Simulation summary

SrSbSe2F in P4/nmm
functional: HSE
theoretical single-layer band gap: 0.22 eV

ZrGeTeSe3 in Cmc21, #36
functional: r2SCAN+rVV10
theoretical single-layer band gap: 1.41 eV
theoretical smallest direct gap of the isolated layer: 1.43 eV
theoretical monolayer band gap with spin-orbit coupling: 1.31 eV

ordered ReSe1.5S0.5 in P-1, #2
functional: r2SCAN+rVV10
theoretical single-layer band gap: 1.41 eV
theoretical smallest direct gap of the isolated layer: 1.44 eV
theoretical monolayer band gap with spin-orbit coupling: 1.32 eV

ZnBi2O4 in C2/m, #12
functional: HSE
theoretical single-layer band gap: 3.54 eV

MoTe2 in P-6m2, #187
functional: HSE
theoretical single-layer band gap: 1.51 eV

GeSi2H in P-3m1
functional: HSE
theoretical single-layer band gap: 1.27 eV

InTeO3F in P21/c, #14
functional: HSE
theoretical single-layer band gap: 5.08 eV

C12H8CdN10S2 in Aea2, #41
functional: r2SCAN+rVV10
theoretical single-layer band gap: 2.39 eV
theoretical smallest direct gap of the isolated layer: 2.40 eV

KPb2C2O6F in P63/mmc, #194
functional: r2SCAN+rVV10
theoretical single-layer band gap: 3.71 eV
theoretical monolayer band gap with spin-orbit coupling: 3.52 eV

NiS2O6F2 in P-3, #147
functional: r2SCAN+U+rVV10
theoretical single-layer band gap: 4.59 eV
theoretical single-layer minimum direct E_g (same spin channel): 4.95 eV

TaSe2 in P63/mmc, #194, layer: kind 2 of 2
functional: HSE
theoretical single-layer band gap: 0.66 eV

Ba8Rh3Pd in R-3m
functional: r2SCAN+rVV10
theoretical single-layer band gap: 0.00 eV